Computed values

## low-density amorphous InGaZnO4 (4.75 g/cm³), Zn atom (bonded to 4 O; 3.83 Å from the defect) at an O vacancy holding one H (charge -1; as H on metal; the missing O was bonded to 2 In, 1 Ga and 1 Zn; nearest metals Zn at 2.1 Å, Ga at 2.2 Å, In at 2.6 Å, Ga at 3.2 Å and In at 3.2 Å)
HSE06 on r2SCAN geometries results
remark: such values missed their lab check; a learned potential made the glass; it may ionize in a larger cell; metals trap two of the electrons, and in HSE06 such forms are almost never as stable as charge +1; includes a lasting rearrangement of the glass
quadrupole coupling C_Q of ⁶⁷Zn: 29.5 MHz